## Br₃KYb (space group #221)
HSE06 results
bulk modulus: 23 GPa

## Ge₄O₇S (space group #146)
PET-OMat-S (machine-learned potential) results
bulk modulus: 105 GPa

## PTi (space group #225)
MACE-MPA-0 (machine-learned potential) results
bulk modulus: 114 GPa

## CaSn2S3 (space group P-3m1)
r2SCAN results
bulk modulus: 60 GPa

## MgZrS2 (space group P63/mmc)
MACE-MPA-0+D3(BJ) (machine-learned potential) results
bulk modulus: 119 GPa

## Hg₂MgSe₄Zn (space group #160)
PBEsol results
bulk modulus: 52 GPa

## CdHgS₄Zn₂ (space group #121)
MACE-MPA-0 (machine-learned potential) results
bulk modulus: 59 GPa

## Pt₃W (space group #166)
MACE-MPA-0 (machine-learned potential) results
bulk modulus: 267 GPa